{"compound": "NbAl", "space_group": "P21/m", "method": "DFT (r2SCAN)", "average of the 12 shortest interatomic distances from the Nb site [Å]": 2.893}
{"compound": "LiScSn₂O₆", "space_group": "R3, rhombohedral", "method": "DFT (r2SCAN)", "total (electronic + ionic) dielectric constant": 13.7}